DFT results

Within LDA, tetragonal MgAg<sub>2</sub>SiS<sub>4</sub> [I-4] is found to have a directionally averaged hole effective mass (harmonic mean) of 1.075 mₑ.